Compound; Space group; System; Method; Distance of the dopant's acceptor level from the nearer band edge [eV]
ZnGe2I6; Pm; gallium atom occupying a germanium lattice site (GaGe); derived from HSE06, and from the study of a defect (r²SCAN+rVV10, against HSE06's band edges); 1.05